DFT results

At the r2SCAN+rVV10//PBE0-D3(BJ) level, the gas-phase reaction Ir2Cl6 → 2 IrCl3 (remark: not checked against measurements; an entropy counts only the lowest spin's states; a ground state's spin is unsure) shows a dissociation enthalpy at 298 K of 240.7 kJ/mol.